DFT results

HgO [R3m] by HSE -> formation energy -0.12 eV per atom [expt.: HgO (red, Pnma): formation enthalpy = -90.8 kJ/mol (298.15 K)]